compound & method & remark & bond dissociation enthalpy at 298 K [kJ/mol] & Gibbs energy of reaction at 298 K and 1 bar [kJ/mol] & Gibbs energy of reaction at 500 K and 1 bar [kJ/mol] & Gibbs energy of reaction at 700 K and 1 bar [kJ/mol] \\
\hline
gas-phase reaction GaMe2 → GaMe + Me & ωB97M-V//PBE0-D3(BJ) & not checked against measurements & 136.3 & 100 & 73 & 45 \\